First-principles data

Calculations on trigonal Cd$_3$S$_2$Se$_4$Zn$_3$ (#156) (uniaxially strained by -0.8% along [1-100]) with r2SCAN yield a volume per atom of 24.5 Å^3/atom. With r2SCAN, we obtain for trigonal Al$_3$InN$_4$ (#156) (uniaxially strained by +1% along [0001]) a volume per atom of 11.7 Å^3/atom.